First-principles data

RPBE predicts that a regular Hf-O bond in the near-interface region of HfO2 on the (001) surface of Ge (1.8 Å into the amorphous HfO2 from interface 1, the upper (001) face of Ge against HfO2, total charge 0, reaction: among the atoms of Hf-O + HF, a step that breaks O-Hf, O-Hf, O-Hf, O-Hf, Hf-O and O-H and forms O-Hf and O-H) (remark: one path at one site in one model; not checked against measurements) has an energy of the initial state with respect to the neutral site plus free HF of -0.84 eV and an energy change from the isolated neutral site and gaseous HF to the final state of -1.23 eV.